## N replacing O in a stack of amorphous HfO$_2$ and amorphous SiO$_2$ between TiN(001) electrodes, O excess 1.7 nm⁻², 7.2 Å from the electrode's outer plane at interface 1 (with the amorphous HfO2), in the amorphous HfO2, at a site bonded to 3 Hf, 8.6×10¹³ per cm²
r²SCAN results
remark: one site in one model; the charge is unsure
charge state at the electrode's Fermi level: -1 e

## carbon on oxygen's site in a stack of monoclinic HfO$_2$(001) sandwiched between Ti$_3$AlC(001) electrodes, in m-HfO$_2$, 9.2 Å from the outermost atomic plane of the electrode at interface 1, coordinated by 3 Hf, 7.5×10¹³ cm⁻²
LAK results
remark: one site in one model
charge state at the electrode's Fermi level: -2 e
number of Bader electrons that the electrode gains from the defect: -0.23
Bader charge of the C atom: -2.02 e

## N at O's lattice site in an m-HfO$_2$(010) stack between TiN(001) electrodes, excess O 7.5 nm⁻², in m-HfO$_2$, 7.4 Å from the outermost atomic plane of the electrode at interface 1, coordinated by 3 Hf, 9.4×10¹³ cm⁻²
r²SCAN results
remark: one site in one model
charge state at the electrode's Fermi level: -1 e
number of Bader electrons that the electrode gains from the defect: -0.33
Bader charge of the N atom: -1.67 e
length of the N atom's shortest bond, to Hf: 1.990 Å

## Mo on Hf's site in a stack of monoclinic HfO2(010) between Mo(110) electrodes, in m-HfO$_2$, 10.4 Å from the outermost atomic plane of the electrode at interface 1, coordinated by 7 O, 9.4×10¹³ cm⁻²
HSE results
remark: one site in one model
charge state at the electrode's Fermi level: -1 e
number of Bader electrons that the electrode gains from the defect: -0.25
length of the Mo atom's shortest bond, to O: 2.020 Å
Bader charge of the Mo atom: 1.98 e